{"compound": "PdPt3Te5Se3", "space_group": "#146", "method": "WC", "remark": "doubtful: it includes the strain energy of another functional's geometry", "mixing energy relative to PdPt3Se8 and PdPt3Te8 in the R-3 structure [meV atom⁻¹]": 6.225}